Simulation summary

| crystal | symmetry | theory | remark | mixing enthalpy with respect to P4/mbm CsSrCl3 and P4/mbm CsBaCl3 [meV atom⁻¹] |
|---|---|---|---|---|
| tetragonal BaCl6Cs2Sr | P4/m | HSE06 | doubtful: the cell and its end members may not have kept one structure | 4.089 |